| formula | symmetry | system | functional | remark | isotropic ¹⁷⁷Hf hyperfine coupling a [MHz] | axial ¹⁷⁷Hf hyperfine coupling b (A∥ = a + 2b) [MHz] |
|---|---|---|---|---|---|---|
| HfO2 | Pca2_1, no. 29 | N at the O position, charge +2, spin 1/2, on the O site with 3 Hf at a mean 2.10 Å, about C1 symmetry, nucleus: Hf with 7 O at 2.08 to 2.28 Å, 3.08 Å from the atom with the most spin | PBEsol on HSE06 geometries | the electron may be partly the host's own; the isotropic part lacks core polarization | 23.7 | 3.02 |